r²SCAN+rVV10 gives simple cubic Bi (Pm-3m) an energy of formation of 0.1 eV/atom. DFT (r2SCAN) gives fluorite-type PtGa2 (Fm-3m) an energy of formation of -0.6 eV/atom. DFT (r2SCAN) predicts that rhombohedral Fe₃GaN (#166) has an energy of formation of -0.1 eV/atom. DFT (r2SCAN) predicts that KAlF4 (Pnma) has an energy of formation of -3.6 eV/atom.